## Zr2S (P63/mmc), Sn substituting for Zr, 1 in 16
AM05 results
remark: doubtful: it includes the strain energy of another functional's geometry
substitution energy: 0.79 eV

## As3GaIn6Sb4 (P1, triclinic), Te at the As position (Te_As) (next to 1 Ga and 3 In), 1 in every 6 substituted
LDA results
remark: doubtful: it includes the strain energy of another functional's geometry
substitution energy: 0.11 eV

## In2Ga6As5Sb3 (P3m1), P substituting for As (site 3 of 5), 1 in 15
r2SCAN results
substitution energy: 0.08 eV

## In2TeSe (P-6m2), Ga substituting for In (next to 1 In and 3 Te), 1 in 16
N12 results
remark: doubtful: it includes the strain energy of another functional's geometry
substitution energy: -0.17 eV

## PtRhSi (F-43m, cubic), Au at the Pt position (Au_Pt), 1 in every 8 substituted
HSE06 results
substitution energy: 1.32 eV

## K2BaMgP2O8 (P-3m1), Sn substituting for P, 1 in 6
PBEsol results
substitution energy: 7.41 eV

## CGaHf2 (R3m, rhombohedral), Si at the Ga position (Si_Ga), 1 in every 7 substituted
optB88-vdW results
remark: doubtful: it includes the strain energy of another functional's geometry
substitution energy: 0.03 eV

## Chevrel-phase Mo3Te4, I at the Te position (I_Te) (3-fold site), 1 in every 16 substituted
TM results
substitution energy: -0.38 eV

## Li3NbO4 (I-43m), Zn substituting for Nb, 1 in 4
r2SCAN results
substitution energy: 11.21 eV

## delta-NTi, Re at the Ti position (Re_Ti), 1 in every 16 substituted
OFR2 results
remark: doubtful
substitution energy: 4.94 eV

## As5Ga4In4Sb3 (Amm2, orthorhombic), Ge at the Sb position (Ge_Sb) (site 2 of 2), 1 in every 6 substituted
rev-vdW-DF2 results
remark: doubtful: it includes the strain energy of another functional's geometry
substitution energy: 0.39 eV

## Hf2S (P-3m1), W substituting for Hf, 1 in 18
r²SCAN+SOC results
remark: doubtful: it includes the strain energy of another functional's geometry
substitution energy: 2.89 eV

## NiSn3Sr (I4mm, tetragonal), Ca at the Sr position (Ca_Sr), 1 in every 5 substituted
r²SCAN+SOC results
remark: doubtful: it includes the strain energy of another functional's geometry
substitution energy: 0.40 eV

## Se6TaTe2W3 (P3m1, trigonal), Sb at the Te position (Sb_Te) (next to 3 Ta), 1 in every 6 substituted
PET-MAD-S 1.6 (machine-learned potential) results
remark: doubtful: it includes the strain energy of another functional's geometry
substitution energy: 0.84 eV

## As3TeY4 (P63/mmc, hexagonal), Cl at the Te position (Cl_Te), 1 in every 6 substituted
BEEF-vdW results
remark: doubtful: it includes the strain energy of another functional's geometry
substitution energy: 0.02 eV

## Cd6S5Se (R3, rhombohedral), Ga at the Cd position (Ga_Cd) (site 1 of 4), 1 in every 12 substituted
r2SCAN results
remark: doubtful
substitution energy: 1.18 eV